r²SCAN run on monoclinic Sc2O5Te [P2_1/c, #14] finished: r2SCAN-calculated ε_inf = 4.06
r2SCAN+U run on CeCrSbO6 [P-31c] finished: calculated E_g = 1.1 eV
GGA-PBEsol run on rhombohedral Ni4SrAs2 [R-3m, #166] finished: surface energy γ of the lowest-energy face in its most stable termination = 0.94 J/m2, work function Φ for the most stable facet and termination = 3.21 eV
the study of adsorption in HSE06 (starting from r2SCAN's structures) run on rhombohedral Hf4N3 [R3m, #160], (10-11) slab finished: HSE06 adsorption energy of H = -1.52 eV
r²SCAN run on Ba2TiS4 [Pnma] finished: mass per unit volume = 3.83 g/cm^3, E_hull (compound itself excluded from the hull) = -15 meV per atom, energy of cohesion = 5.05 eV per atom
derived from HSE06, and from a hydrogen-like model (on r2SCAN's band mass), and from the study of a defect (r2SCAN, against HSE06's band edges) run on ZnO, H interstitial (H_i) finished: E_form(H⁺) at the H donor level = 1.86 eV
r2SCAN+rVV10 run on MgCoOS [P63mc] finished: largest atom-resolved magnetic moment = 2.06 Bohr magnetons, magnetic polarization J = 0.00 T, energy advantage of parallel spin alignment over the best alternative arrangement = -131 meV per magnetic atom
r²SCAN run on tetragonal Zn5SeS4 [I-4, #82] finished: formation energy from the elements = -1.0 eV per atom